According to DFT-r2SCAN, an O atom (bonded to 1 In, 1 Ga and 2 Zn at 1.82 to 2.32 Å) in amorphous mixed oxide of indium, gallium and zinc in the atomic proportions 5:1:6 (no defects, quench #1) (remark: such values missed their lab check; a learned potential made the glass) has a ¹⁷O C_Q of -2.23 MHz and a η_Q of 0.35.

At the HSE06 on r²SCAN geometries level, an O atom (bonded to 3 In; to 4 In without the defect; 2.65 Å from the defect) at an O vacancy (charge +2; the missing O was bonded to 3 In; nearest metals In at 2.4 Å, In at 2.6 Å, In at 2.9 Å, In at 2.9 Å and Zn at 3.2 Å) in amorphous In-Ga-Zn oxide (In:Ga:Zn = 10:1:1) (remark: such values missed their lab check; a learned potential made the glass) shows a ¹⁷O C_Q of 5.37 MHz.

At the r²SCAN with semicore states level, an O atom (bonded to 1 In, 1 Ga and 1 Zn at 1.83 to 2.10 Å) (the lower in coupling of 2 such) in a-InGaZnO4 obtained at a quenching rate of 3 K ps⁻¹ (no defects, quench #1) (remark: such values missed their lab check; a learned potential made the glass) shows a ¹⁷O C_Q of 4.70 MHz.

According to DFT-r2SCAN, an O atom (bonded to 3 Ga; 4.00 Å from the defect) at interstitial H (charge -1; as H on metal; nearest metals Ga at 1.6 Å, Ga at 2.4 Å, Ga at 2.6 Å, Ga at 2.9 Å and Ga at 2.9 Å) in Ga2O3 with an amorphous structure (remark: such values missed their lab check; a learned potential made the glass; the structure isn't a minimum in HSE06; usually not the lowest form at this charge) has a ¹⁷O C_Q of 6.15 MHz and a η_Q of 0.23.

At the r²SCAN with semicore states level, an O atom (bonded to 1 In and 2 Ga at 1.88 to 2.11 Å) in amorphous mixed oxide of indium, gallium and zinc in the atomic proportions 4:2:3 (no defects, quench #5) (remark: such values missed their lab check; a learned potential made the glass) shows a ¹⁷O C_Q of 4.57 MHz.

According to HSE06 on r²SCAN geometries, an O atom (bonded to 3 In and 1 Ga; 3.04 Å from the defect) at interstitial H (charge -1; as H on metal; nearest metals In at 1.8 Å, Zn at 1.8 Å, In at 2.8 Å, Zn at 2.8 Å and Zn at 3.0 Å) in amorphous mixed oxide of indium, gallium and zinc in the atomic proportions 3:1:2 (remark: such values missed their lab check; a learned potential made the glass; usually not the lowest form at this charge; includes a lasting rearrangement of the glass) has a ¹⁷O C_Q of 3.69 MHz.

At the DFT-r2SCAN level, an O atom (bonded to 2 In and 2 Zn; to 1 In and 3 Zn without the defect; 2.96 Å from the defect) at an O vacancy holding two H (charge 0; as two H on metals; the missing O was bonded to 2 In and 2 Zn; nearest metals Zn at 1.9 Å, Zn at 2.3 Å, In at 2.4 Å, In at 2.6 Å and Zn at 2.7 Å) in amorphous In-Zn-O with In:Zn = 1:3 (remark: such values missed their lab check; a learned potential made the glass; includes a lasting rearrangement of the glass) shows a ¹⁷O C_Q of -2.51 MHz and a η_Q of 0.79.

According to LAK on r²SCAN geometries, an O atom (bonded to 1 In and 3 Zn; 3.33 Å from the defect) at an O vacancy holding two H (charge +2; as one H on metal and a hydroxyl; the missing O was bonded to 2 In and 2 Zn; nearest metals In at 2.2 Å, In at 2.6 Å, Zn at 2.7 Å, Zn at 3.0 Å and In at 3.8 Å) in amorphous mixed oxide of indium, gallium and zinc in the atomic proportions 2:1:2 (remark: such values missed their lab check; a learned potential made the glass; the structure isn't a minimum in HSE06) has a ¹⁷O C_Q of -2.81 MHz.

At the LAK on r²SCAN geometries level, an O atom (bonded to 2 Ga and 1 Zn; 3.30 Å from the defect) at interstitial H (charge +1; as a hydroxyl; nearest metals Ga at 2.3 Å, Zn at 2.4 Å, Ga at 2.5 Å, Zn at 2.7 Å and Ga at 2.9 Å) in amorphous In-Ga-Zn oxide (In:Ga:Zn = 1:2:1) (remark: such values missed their lab check; a learned potential made the glass) shows a ¹⁷O C_Q of 5.18 MHz.

At the r²SCAN with semicore states level, an O atom (bonded to 2 In and 1 Ga at 1.81 to 2.19 Å) in amorphous In-Ga-O with In:Ga = 2:1 (no defects, quench #2) (remark: such values missed their lab check; a learned potential made the glass) shows a ¹⁷O C_Q of 6.17 MHz.

At the HSE06 on r²SCAN geometries level, an O atom (bonded to 1 In and 2 Ga at 1.85 to 2.08 Å) in amorphous In-Ga-O with In:Ga = 1:2 (no defects, quench #2) (remark: such values missed their lab check; a learned potential made the glass) shows a ¹⁷O C_Q of 5.44 MHz.

At the HSE06 on r²SCAN geometries level, an O atom (bonded to 3 In; 2.88 Å from the defect) at interstitial H (charge -1; as H on metal; nearest metals Zn at 1.7 Å, In at 1.9 Å, Zn at 3.2 Å, Ga at 3.3 Å and Ga at 3.3 Å) in amorphous mixed oxide of indium, gallium and zinc in the atomic proportions 1:1:2 (remark: such values missed their lab check; a learned potential made the glass; usually not the lowest form at this charge) shows a ¹⁷O C_Q of 6.41 MHz.